Q: What does ωB97M-V//PBE0-D3(BJ) give for the gas-phase reaction TiH(OMe)3 → TiH(OMe)2 + OMe (remark: not checked against measurements; unsure, as CCSD(T) disagrees)?
A: The bond dissociation enthalpy at 298 K is 403.5 kJ/mol, the Gibbs energy of reaction at 298 K and 1 bar is 352 kJ/mol, the Gibbs energy of reaction at 500 K and 1 bar is 313 kJ/mol and the Gibbs energy of reaction at 700 K and 1 bar is 275 kJ/mol.

Task: estimate the ωB97M(2)//PBE0-D3(BJ) result for the gas-phase reaction AsMe2(hmds) → AsMe2 + hmds (hmds: bis(trimethylsilyl)amido) (remark: not checked against measurements).
Answer: bond dissociation enthalpy at 298 K 303.5 kJ/mol

Task: estimate the r2SCAN-D4//PBE0-D3(BJ) result for the gas-phase reaction InCl2(NEtMe) → InCl2 + NEtMe (remark: not checked against measurements).
Answer: bond dissociation enthalpy at 298 K 204.9 kJ/mol

Task: estimate the PBE0-D3(BJ) result for the gas-phase reaction Hf(vinyl)Cl3 → HfCl3 + vinyl (remark: not checked against measurements).
Answer: bond dissociation enthalpy at 298 K 346.7 kJ/mol and reaction entropy at 298 K and 1 bar 162 J/(mol K)

Task: estimate the PBE0-D3(BJ) result for the gas-phase reaction AlCl2(StBu) → AlCl2 + StBu (remark: not checked against measurements).
Answer: bond dissociation enthalpy at 298 K 361.1 kJ/mol and reaction entropy at 298 K and 1 bar 182 J/(mol K)

Task: estimate the CCSD(T)//PBE0-D3(BJ) result for the gas-phase reaction ReCp(CO)2(thf) → ReCp(CO)2 + THF (thf: tetrahydrofuran) (remark: not checked against measurements).
Answer: bond dissociation enthalpy at 298 K 132.6 kJ/mol

Task: estimate the r2SCAN-D4//PBE0-D3(BJ) result for the gas-phase reaction Ti(NMe2)3(OtBu) → Ti(NMe2)2(OtBu) + NMe2 (remark: not checked against measurements).
Answer: bond dissociation enthalpy at 298 K 318.4 kJ/mol

Task: estimate the CCSD(T)//PBE0-D3(BJ) result for the gas-phase reaction VOF3 → VOF2 + F.
Answer: bond dissociation enthalpy at 298 K 479.1 kJ/mol

Q: What does ωB97M-V//PBE0-D3(BJ) give for the gas-phase reaction LaCl3(NMe3) → LaCl3 + NMe3 (remark: not checked against measurements)?
A: The bond dissociation enthalpy at 298 K is 140.7 kJ/mol, the Gibbs energy of reaction at 298 K and 1 bar is 91 kJ/mol, the Gibbs energy of reaction at 500 K and 1 bar is 55 kJ/mol and the Gibbs energy of reaction at 700 K and 1 bar is 19 kJ/mol.

Task: estimate the ωB97M-V//PBE0-D3(BJ) result for the gas-phase reaction Co(acac)(C4H6) → Co(acac) + butadiene (C4H6: butadiene, acac: acetylacetonato) (remark: not checked against measurements; unsure, as CCSD(T) disagrees; spin-contaminated; a ground state's spin is unsure).
Answer: bond dissociation enthalpy at 298 K 187.9 kJ/mol, Gibbs energy of reaction at 298 K and 1 bar 132 kJ/mol, Gibbs energy of reaction at 500 K and 1 bar 93 kJ/mol and Gibbs energy of reaction at 700 K and 1 bar 55 kJ/mol

Task: estimate the PBE0-D3(BJ) result for the gas-phase reaction ZrEt(OMe)3 → ZrEt(OMe)2 + OMe (remark: not checked against measurements).
Answer: bond dissociation enthalpy at 298 K 467.0 kJ/mol and reaction entropy at 298 K and 1 bar 165 J/(mol K)

Q: What does r2SCAN-D4//PBE0-D3(BJ) give for the gas-phase reaction Ca(NEt2)2 → Ca(NEt2) + NEt2 (remark: not checked against measurements)?
A: The bond dissociation enthalpy at 298 K is 265.1 kJ/mol.

Q: What does r2SCAN-D4//PBE0-D3(BJ) give for the gas-phase reaction YCl2I → YCl2 + I (remark: not checked against measurements)?
A: The bond dissociation enthalpy at 298 K is 369.7 kJ/mol.

Q: What does ωB97M(2)//PBE0-D3(BJ) give for the gas-phase reaction Rh(acac)3 → Rh(acac)2 + acac (acac: acetylacetonato) (remark: not checked against measurements)?
A: The bond dissociation enthalpy at 298 K is 309.0 kJ/mol.

Q: What does ωB97M(2)//PBE0-D3(BJ) give for the gas-phase reaction RuCpMe(CO)2 → RuMe(CO)2 + Cp (remark: not checked against measurements; far from the other functionals)?
A: The bond dissociation enthalpy at 298 K is 466.8 kJ/mol.

Task: estimate the ωB97M-V//PBE0-D3(BJ) result for the gas-phase reaction Cr(CO)5(PMe3) → Cr(CO)5 + PMe3 (remark: this method missed its lab check).
Answer: bond dissociation enthalpy at 298 K 193.3 kJ/mol, Gibbs energy of reaction at 298 K and 1 bar 145 kJ/mol, Gibbs energy of reaction at 500 K and 1 bar 111 kJ/mol and Gibbs energy of reaction at 700 K and 1 bar 77 kJ/mol